First-principles data

Crystal  Case  Method  Remark  Result
InAlP$_{2}$ (P-4m2) with 6.25% of the P sites occupied by O (1.4×10²¹ cm⁻³)  ordered alloy, neutral dopants in a periodic supercell, undoped r2SCAN lattice parameters, without SOC  LAK on r²SCAN geometries  not checked against measurements  calculated band-centre energy of the second-lowest majority-spin gap-state band, referenced to the VBM 2.27 eV; calculated lower edge of the second-lowest majority-spin in-gap impurity band relative to the valence band maximum 2.16 eV; calculated second-lowest majority-spin in-gap impurity band, top above E$_{VBM}$ 2.45 eV; occupation of the second-lowest majority-spin in-gap impurity band 0.0 %; share on O of the second-lowest majority-spin impurity band in the gap 4 %; weight of the second-lowest majority-spin in-gap impurity band on the atoms neighboring O 53 %
InAlP$_{2}$:O (space group P-4m2) with O substituting 1.56% of P, [O_P] = 3.4×10²⁰ cm⁻³  ordered alloy, neutral dopants in a periodic supercell, undoped r2SCAN lattice parameters, without SOC  LAK on r²SCAN geometries  not checked against measurements  calculated band-centre energy of the second-lowest majority-spin gap-state band, referenced to the VBM 2.15 eV; calculated lower edge of the second-lowest majority-spin in-gap impurity band relative to the valence band maximum 2.07 eV; calculated second-lowest majority-spin in-gap impurity band, top above E$_{VBM}$ 2.30 eV; occupation of the second-lowest majority-spin in-gap impurity band 0.0 %; share on O of the second-lowest majority-spin impurity band in the gap 4 %; weight of the second-lowest majority-spin in-gap impurity band on the atoms neighboring O 52 %
heavily zinc-doped 3C-SiC (F-43m, doping concentration 1.5×10²¹ cm⁻³, 3.12% C-site substitution)  periodic dopants in the neutral charge state, lattice vectors of the r2SCAN-relaxed undoped host, spin-orbit effects omitted  TASK on r²SCAN geometries  not checked against measurements; the valence band edge is ill-defined  calculated band-centre energy of the second-lowest majority-spin gap-state band, referenced to the VBM 1.34 eV; calculated lower edge of the second-lowest majority-spin in-gap impurity band relative to the valence band maximum 1.21 eV; calculated second-lowest majority-spin in-gap impurity band, top above E$_{VBM}$ 1.55 eV; occupation of the second-lowest majority-spin in-gap impurity band 100 %; share on Zn of the second-lowest majority-spin impurity band in the gap 28 %; weight of the second-lowest majority-spin in-gap impurity band on the atoms neighboring Zn 27 %
V-substituted 4H-SiC (P63mc, 6.25% of Si atoms replaced, dopant density 3.0×10²¹ cm⁻³)  periodic array of neutral dopants, site beside 4 C (quasi-cubic), at the undoped r2SCAN lattice, no spin-orbit coupling  TASK on r²SCAN geometries  not checked against measurements  calculated band-centre energy of the second-lowest majority-spin gap-state band, referenced to the VBM 1.86 eV; calculated lower edge of the second-lowest majority-spin in-gap impurity band relative to the valence band maximum 1.53 eV; calculated second-lowest majority-spin in-gap impurity band, top above E$_{VBM}$ 2.03 eV; occupation of the second-lowest majority-spin in-gap impurity band 10 %; share on V of the second-lowest majority-spin impurity band in the gap 83 %; weight of the second-lowest majority-spin in-gap impurity band on the atoms neighboring V 6 %
heavily oxygen-doped 3C-SiC (F-43m, doping concentration 3.0×10²¹ cm⁻³, 6.25% Si-site substitution)  periodic dopants (q = 0, site sym. mm2), undoped r2SCAN cell, w/o SOC  TASK on r²SCAN geometries  not checked against measurements  calculated band-centre energy of the second-lowest majority-spin gap-state band, referenced to the VBM 0.59 eV; calculated lower edge of the second-lowest majority-spin in-gap impurity band relative to the valence band maximum 0.43 eV; calculated second-lowest majority-spin in-gap impurity band, top above E$_{VBM}$ 0.80 eV; occupation of the second-lowest majority-spin in-gap impurity band 100 %; share on O of the second-lowest majority-spin impurity band in the gap 22 %; weight of the second-lowest majority-spin in-gap impurity band on the atoms neighboring O 44 %